MoCu2O4 (space group Fd-3m), p-type carriers by r2SCAN+SOC (remark: The undoped crystal's own electrons and holes change the coefficient by 10 μV/K or more up to 10¹⁸ per cm³ at 600 K and up to 10²⁰ at 900 K, and the second set's often at heavier doping and lower temperature too. Those values, of which some even have their sign reversed, hang on the gap, and on giving electrons and holes the same relaxation time. r2SCAN usually makes a gap too narrow. HSE06 gives these bands a gap of 1.94 eV) => Seebeck coefficient S at T = 300 K and doping concentration 1e+18 cm⁻³ 773 μV K⁻¹, Seebeck coefficient S at T = 300 K and doping concentration 1e+19 cm⁻³ 575 μV K⁻¹, Seebeck coefficient S at T = 300 K and doping concentration 1e+20 cm⁻³ 381 μV K⁻¹, Seebeck coefficient S at T = 300 K and doping concentration 1e+21 cm⁻³ 203 μV K⁻¹
Bi2Pt3Se2 (space group I213) by HSE06+SOC => S_undoped(300 K) with DOS scattering -2 μV K⁻¹, S_undoped(600 K) with DOS scattering -5 μV K⁻¹, S_undoped(900 K) with DOS scattering -10 μV K⁻¹
CuCaN (space group P42/mmc) by DFT (r2SCAN) => root-mean-square displacement of Ca along one axis at 0 K 0.047 angstrom, root-mean-square displacement of Cu along one axis at 0 K 0.045 angstrom, root-mean-square displacement of N along one axis at 0 K 0.061 angstrom
Sr4SbAsO (space group I4mm) by r2SCAN+rVV10 => calculated lowest direct energy gap with spin–orbit effects 1.37 eV